{"compound": "interfacial Al occupying the Si site in the C54-TiSi2(311)/Si(111) contact", "system": "1.3×10¹⁴ per cm²", "method": "DFT (r2SCAN)", "remark": "the contact is strongly strained; an idealized interface; this method failed its lab check", "energy relative to the main interface site (in place of Si, in the interior of C54-TiSi2) [eV]": 0.53}
{"compound": "Au/β-Ga2O3 junction, Au(001) on β-Ga2O3(100), with Sn_Ga at the interface", "system": "2.83×10¹⁴ per cm²", "method": "hybrid DFT (HSE06)", "remark": "a lone dopant may differ; an idealized interface; the same calculation in r2SCAN failed its lab check on Si and Ge", "energy relative to the main interface site (in place of Ga, in the interior of β-Ga2O3) [eV]": 1.64, "energy relative to the main interface site (in place of Ga, in the fourth atomic layer of β-Ga2O3) [eV]": 2.43, "energy relative to the main interface site (in place of Ga, in the first atomic layer of β-Ga2O3) [eV]": 0.00}
{"compound": "C_Si at the Sc3Si5(11-20)/Si(001) interface", "system": "1.12×10¹⁴ per cm²", "method": "DFT (r2SCAN)", "remark": "another sort of site lies lower; an idealized interface; this method failed its lab check", "energy relative to the main interface site (in place of Si, in the interior of Si) [eV]": 0.51, "energy relative to the main interface site (in place of Si, in the seventh atomic layer of Si) [eV]": 0.41, "energy relative to the main interface site (in place of Si, in the third atomic layer of Si) [eV]": 0.00, "energy relative to the main interface site (in place of Si, in the second atomic layer of Si) [eV]": 0.04, "energy relative to the main interface site (in place of Si, in the first atomic layer of Si) [eV]": 0.43, "energy relative to the main interface site (in place of Si, in the first atomic layer of Sc3Si5) [eV]": 0.21}
{"compound": "O as an interstitial at the interface of GaAs on Ge(110)", "system": "1.46×10¹⁴ per cm²", "method": "hybrid DFT (HSE06)", "energy relative to the main interface site (as an interstitial, in the interior of Ge) [eV]": 0.22, "energy relative to the main interface site (as an interstitial, in the interface) [eV]": 0.00, "energy relative to the main interface site (as an interstitial, in the interior of GaAs) [eV]": 0.70}